First-principles data

Crystal	Space group	Method	Long-wavelength refractive index	Electronic part of the relative permittivity (εel)	n(589 nm)	Static electronic birefringence	Birefringence at 589 nm	νd
CdC2H3PO3·H2O	Pmn2_1	r2SCAN+rVV10 shifted to the HSE06 gap	1.69	2.84	1.71	0.125	0.137	43
Cs8HfMo6O24	C2/m	r2SCAN shifted to the HSE06 gap	1.82	3.30	1.85	0.026	0.028	35